According to r2SCAN meta-GGA, MgHfPtZn in F-43m (at 5 GPa) has a density of electronic states g(E) within roughly 0.2 eV on either side of the Fermi level of 0.408 states/eV per atom and a Fermi-surface average of vF of 4.473 10⁵ m/s.
According to HSE06+D3, orthorhombic S (sulfur) in Cmme, orthorhombic (under 2 GPa pressure) has a longest S–neighbour distance in the first coordination sphere of 1.857 Å and a volume strain εV of -15.22 %.
According to optB88-vdW, cubic ordered Zr0.5Hf0.5V2 in F-43m, cubic has a volume per atom of 16.2 Å³ per atom.
According to TASK, tetragonal Cs2SnCl3I in I4mm, tetragonal has a calculated E_gap of 2.52 eV.
At the r2SCAN-L level, cubic HfRhIrSn in F-43m, cubic shows a density of electronic states g(E) within roughly 0.2 eV on either side of the Fermi level of 0.782 states/eV per atom and a Fermi-surface average of vF of 3.501 10⁵ m/s.
According to r2SCAN meta-GGA, cubic Nb3Ru in Pm-3n, cubic has a density ρ of 9.281 g/cm^3, an average nearest-neighbor distance of 2.647 Å, an a of 5.141 Å and a minimum distance from Ru to any other atom of 2.874 Å.
According to SevenNet-l3i5 (machine-learned potential), KZrNO5 in C2/c has a frequency of the lowest Γ-point optical mode (negative values denote imaginary frequencies) of -210.6 cm⁻¹.
When RbCl (Fm-3m) is measured, the band gap is 8.3 eV. At the HSE06 hybrid DFT level, rock salt rubidium chloride shows a calculated lowest direct band-gap energy E_dir of 6.169 eV.
According to optB88-vdW, Td-tungsten diselenide has an E − E_2H of 79.46 meV/atom.
At the DFT (PBEsol) level, tetragonal VPd2Cu in P4/mmm, tetragonal shows a single-crystal elastic constant C13 of 161.3 GPa, a single-crystal elastic constant C33 of 265.1 GPa, a single-crystal elastic constant C44 of 108.9 GPa, a ν_VRH of 0.325, a polycrystalline longitudinal sound velocity of 5.472 km s⁻¹ and a transverse acoustic velocity vT in polycrystalline form of 2.784 km s⁻¹.
According to PET-MAD-S 1.6 (machine-learned potential), monoclinic In2GaAsPSb in Cm, monoclinic (+3.38% shear deformation between [100] and [010]) has a total energy per atom referenced to zero strain of 2.096 meV/atom and a shear stress of 0.739 GPa.
At the PET-OMat-S (machine-learned potential) level, orthorhombic MoV3C4 in Pmm2, orthorhombic shows a Hill shear modulus of 45.23 GPa, a Young's modulus (Voigt–Reuss–Hill average) of 126.4 GPa, a ν_VRH of 0.397, a polycrystalline longitudinal sound velocity of 7.144 km s⁻¹, a transverse acoustic velocity vT in polycrystalline form of 2.948 km s⁻¹ and a Debye characteristic temperature from elastic data of 435.8 K.
According to mBEEF, orthorhombic Ba3CaSbTe2Cl in Immm, orthorhombic (remark: doubtful: the cell and its end members may not have kept one structure) has an excess enthalpy over a mechanical mixture of I4/mmm Ba4SbTe2Cl and I4/mmm Ca4SbTe2Cl of 41.28 meV/atom.
At the M06-SX level, orthorhombic Al2PNbO8 in Cmmm, orthorhombic shows a calculated lowest direct band-gap energy E_dir of 3.276 eV.
At the MACE-MPA-0 (machine-learned potential) level, tetragonal Zr2CuAs4 in P-4m2, tetragonal shows a formation energy per atom of -0.70 eV/atom.
At the DFT (PBEsol) level, rhombohedral In2Ga5P3As4 in R3m, rhombohedral shows a single-crystal elastic constant C33 of 142.5 GPa, a single-crystal elastic constant C44 of 34.17 GPa, a ν_VRH of 0.261, an empirically predicted hardness HV of 5.921 GPa, a polycrystalline longitudinal sound velocity of 4.930 km s⁻¹ and a transverse acoustic velocity vT in polycrystalline form of 2.802 km s⁻¹.
At the RPA@r2SCAN level, trigonal HfTi2SnC4 in P3m1, trigonal shows a formation energy per atom of -0.04 eV/atom.
At the r2SCAN meta-GGA level, trigonal GaAlPN in P3m1, trigonal shows a density ρ of 3.795 g/cm^3, an average nearest-neighbor distance of 2.034 Å, an a of 3.513 Å, a cell parameter along the c axis of 5.803 Å and an average distance from the N site to its 4 nearest neighbors of 2.052 Å.
According to DFT-LDA, rhombohedral AuCd in R-3m, rhombohedral has a density of electronic states g(E) within roughly 0.2 eV on either side of the Fermi level of 0.301 states/eV per atom.
At the DFT (PBEsol) level, monoclinic Mg2PdPtH8 in C2/m, monoclinic shows a formation energy per atom of -0.22 eV/atom.
According to r2SCAN+rVV10+SOC, orthorhombic CdPb3TeSSe2 in Amm2, orthorhombic (remark: doubtful: it includes the strain energy of another functional's geometry) has a formation energy per atom of -0.50 eV/atom.
According to SCAN+rVV10, monoclinic SbS2 in C2/m, monoclinic has a volume per atom of 23.2 Å³ per atom.
At the HSE06 hybrid DFT level, trigonal LaTiNi2Ge2 in P-3m1, trigonal shows a volume per atom of 17.2 Å³ per atom.
At the r2SCAN meta-GGA level, K2Te5 in C2/m shows an average electron effective mass of 0.16 m_e.